{"formula": "trigonal Zn2SSe", "sg": "P3m1, no. 156", "case": "under biaxial strain of -3% in the (0001) plane", "xc": "PET-OMat-S (machine-learned potential)", "energy relative to the unstrained cell [meV/atom]": 16.79, "mean in-plane stress, positive in tension [GPa]": -4.246}
{"formula": "CuAu-I ordered InGaAs2", "sg": "P-4m2", "case": "-0.75% biaxial strain in the (001) plane", "xc": "DFT-r2SCAN", "energy relative to the unstrained cell [meV/atom]": 0.917, "mean in-plane stress, positive in tension [GPa]": -0.750}
{"formula": "tetragonal SnPb3Te4", "sg": "P4/mmm, no. 123", "case": "under biaxial strain of -2.4% in the (001) plane", "xc": "GFN1-xTB (tight binding)", "energy relative to the unstrained cell [meV/atom]": 33.78, "mean in-plane stress, positive in tension [GPa]": -8.165}
{"formula": "CdZn3S4", "sg": "P3m1", "case": "+1.6% uniaxial strain along [0001]", "xc": "DFT-PBE", "energy relative to the unstrained cell [meV/atom]": 1.869, "uniaxial stress, positive in tension [GPa]": 1.714}
{"formula": "rhombohedral Nb2LiNaO6", "sg": "R3, no. 146", "case": "+1.5% (11-20) biaxial strain, out-of-plane dimension fixed", "xc": "DFT-PBEsol", "energy relative to the unstrained cell [meV/atom]": 3.499, "mean in-plane stress, positive in tension [GPa]": 3.529}
{"formula": "tetragonal Nb2ScLaO8", "sg": "I-4, no. 82", "case": "uniaxial [001] strain of +3%", "xc": "MACE-MPA-0 (machine-learned potential)", "energy relative to the unstrained cell [meV/atom]": 3.677, "uniaxial stress, positive in tension [GPa]": 2.999}
{"formula": "rhombohedral InScN2", "sg": "R-3m, no. 166", "case": "under biaxial strain of -1.6% in the (0001) plane", "xc": "DFT-PBEsol", "energy relative to the unstrained cell [meV/atom]": 8.675, "mean in-plane stress, positive in tension [GPa]": -7.522}
{"formula": "CuAl2-type NiZr2", "case": "under biaxial strain of +3% in the (001) plane", "xc": "PET-OMAD-S (machine-learned potential)", "energy relative to the unstrained cell [meV/atom]": 16.86, "mean in-plane stress, positive in tension [GPa]": 5.019}
{"formula": "rock-salt NiO", "case": "under biaxial strain of +1.5% in the (001) plane", "xc": "DFT (LDA)", "remark": "not the ground state; doubtful", "energy relative to the unstrained cell [meV/atom]": 4.003, "mean in-plane stress, positive in tension [GPa]": 4.383}
{"formula": "CsCl-type RuSc", "case": "uniaxial [110] strain of +3%", "xc": "SevenNet-l3i5 (machine-learned potential)", "energy relative to the unstrained cell [meV/atom]": 4.346, "uniaxial stress, positive in tension [GPa]": 2.732}
{"formula": "cubic Ru2CuP2I2", "sg": "F-43m, no. 216", "case": "uniaxial [111] strain of +1%", "xc": "PET-MAD-S 1.6 (machine-learned potential)", "energy relative to the unstrained cell [meV/atom]": 0.676, "uniaxial stress, positive in tension [GPa]": 0.989}
{"formula": "orthorhombic AlCuRu2", "sg": "Pmn21, no. 31", "case": "under biaxial strain of +1.5% in the (001) plane", "xc": "PET-OMAD-S (machine-learned potential)", "energy relative to the unstrained cell [meV/atom]": 5.005, "mean in-plane stress, positive in tension [GPa]": 4.345}
{"formula": "SnSb2Te4", "case": "two-dimensional crystal, in-plane strain: -1%, biaxial", "xc": "DFT-PBEsol", "energy relative to the unstrained cell [meV/atom]": 1.847, "mean in-plane stress, positive in tension [N/m]": -1.092}
{"formula": "B2 AgMg", "sg": "Pm-3m, no. 221", "case": "under biaxial strain of -1.5% in the (111) plane", "xc": "EAM (force field)", "energy relative to the unstrained cell [meV/atom]": 4.582, "mean in-plane stress, positive in tension [GPa]": -2.543}
{"formula": "rhombohedral NbTaAg2O6", "sg": "R3, no. 146", "case": "under biaxial strain of +1.5% in the (0001) plane", "xc": "DFT-PBE", "energy relative to the unstrained cell [meV/atom]": 3.918, "mean in-plane stress, positive in tension [GPa]": 3.222}
{"formula": "Al3In", "sg": "Pm-3m", "case": "+0.75% biaxial strain in the (111) plane", "xc": "MACE-MPA-0 (machine-learned potential)", "energy relative to the unstrained cell [meV/atom]": 0.382, "mean in-plane stress, positive in tension [GPa]": 0.416}
{"formula": "tetragonal TiHfPb2O6", "sg": "P4mm, no. 99", "case": "under biaxial strain of +1.5% in the (001) plane", "xc": "MACE-MPA-0 (machine-learned potential)", "energy relative to the unstrained cell [meV/atom]": 3.934, "mean in-plane stress, positive in tension [GPa]": 3.065}
{"formula": "monoclinic GeSi2N4", "sg": "P21/m, no. 11", "case": "uniaxial [001] strain of +2.4%", "xc": "DFT-PBE", "remark": "doubtful", "energy relative to the unstrained cell [meV/atom]": 5.636}
{"formula": "triclinic NaHZnP2O7", "sg": "P-1, no. 2", "case": "uniaxial [100] strain of +1.5%", "xc": "DFT-PBE", "energy relative to the unstrained cell [meV/atom]": 0.393, "uniaxial stress, positive in tension [GPa]": 0.806}
{"formula": "tetragonal Ti4CaSrBa2O12", "sg": "I4/mmm, no. 139", "case": "under biaxial strain of -2% in the (110) plane", "xc": "r2SCAN+rVV10", "energy relative to the unstrained cell [meV/atom]": 11.91, "mean in-plane stress, positive in tension [GPa]": -8.204}
{"formula": "cubic Ag2YTm", "sg": "Fm-3m, no. 225", "case": "+1.5% (111) biaxial strain, out-of-plane dimension fixed", "xc": "MACE-MPA-0 (machine-learned potential)", "energy relative to the unstrained cell [meV/atom]": 4.848, "mean in-plane stress, positive in tension [GPa]": 2.108}
{"formula": "monoclinic In2GeSiO7", "sg": "Cm, no. 8", "case": "under biaxial strain of -1.2% in the (010) plane", "xc": "SevenNet-l3i5 (machine-learned potential)", "energy relative to the unstrained cell [meV/atom]": 2.063, "mean in-plane stress, positive in tension [GPa]": -2.101}
{"formula": "rhombohedral LuTlS2", "sg": "R-3m, no. 166", "case": "uniaxial [0001] strain of -1%", "xc": "DFT-PBEsol", "energy relative to the unstrained cell [meV/atom]": 0.675, "uniaxial stress, positive in tension [GPa]": -0.803}
{"formula": "α-MoTe2", "case": "under biaxial strain of +1% in the (0001) plane", "xc": "DFT (LDA)", "energy relative to the unstrained cell [meV/atom]": 2.503, "mean in-plane stress, positive in tension [GPa]": 1.599}